DFT results

| Compound | Symmetry | System | Theory | Remark | Result |
|---|---|---|---|---|---|
| GaN | - | vacancy–Al complex (Va_Ga–Al_Ga), M_tot = 3 μ_B at q = 0, M_tot = 2 μ_B at q = -1 | DFT-r2SCAN | the spin is unsure | mass-weighted structural difference ΔQ = (Σ mi ΔR_i²)^½ between charge states 0 and -1 1.35 amu^½ Å; largest single-atom relaxation between charge states 0 and -1 0.07 Å |
| monoclinic HfO2 | P21/c | Si on Hf's site next to W on Hf's site, net spin 1 μB at charge +3 and 0 μB at charge +2 | DFT-r2SCAN | the same atoms are lower as another defect; one charge would lose its carrier to a band | mass-weighted structural difference ΔQ = (Σ mi ΔR_i²)^½ between charge states +3 and +2 2.97 amu^½ Å; largest single-atom relaxation between charge states +3 and +2 0.21 Å |
| 4H-SiC | P63mc | Cl on C's site next to vanadium (V, which isn't a vacancy) on Si's site, on the quasi-cubic site of C and the quasi-cubic site of Si, net spin 3 μB at charge +1 and 2 μB at charge 0 | HISS | the spin is unsure | mass-weighted structural difference ΔQ = (Σ mi ΔR_i²)^½ between charge states +1 and 0 1.09 amu^½ Å; largest single-atom relaxation between charge states +1 and 0 0.13 Å |
| corundum (Al2O3) | - | substitutional As on the O site, M_tot = 1 μ_B at q = +4, M_tot = 0 μ_B at q = +3 | DFT-HSE06 | it has rearranged away from the named sites; an unsure charge correction | mass-weighted structural difference ΔQ = (Σ mi ΔR_i²)^½ between charge states +4 and +3 2.28 amu^½ Å; largest single-atom relaxation between charge states +4 and +3 0.29 Å |
| AlN | - | substitutional Ir on the Al site, M_tot = 1 μ_B at q = -3, M_tot = 0 μ_B at q = -4 | DFT-r2SCAN | an unsure charge correction; one charge would lose its carrier to a band | mass-weighted structural difference ΔQ = (Σ mi ΔR_i²)^½ between charge states -3 and -4 4.99 amu^½ Å; largest single-atom relaxation between charge states -3 and -4 0.31 Å |
| InP | - | substitutional Nb on the In site, M_tot = 0 μ_B at q = +2, M_tot = 1 μ_B at q = +1 | HISS | - | mass-weighted structural difference ΔQ = (Σ mi ΔR_i²)^½ between charge states +2 and +1 1.60 amu^½ Å; largest single-atom relaxation between charge states +2 and +1 0.06 Å |